| Compound | Functional | Remark | Result |
|---|---|---|---|
| Ru2P contact on Si (001) | r2SCAN meta-GGA | - | interface energy 0.35 J/m² |
| Pbam Ru5Si3(010) on Pm-3m BaZrO3(100) | r²SCAN+rVV10 | this method failed a lab check: work of separation | work of separation 1.84 J/m² |
| Pbam Bi2Al4O9 (010)/P4/nmm BiOF (001) heterointerface | r²SCAN+rVV10 with HSE06 band edges | - | valence offset (film less substrate) 1.10 eV |
| Ni2Ga3 contact on BAs (001) | r²SCAN with HSE06 band edges | this method failed its lab check | electron barrier 1.48 eV; hole barrier 0.28 eV |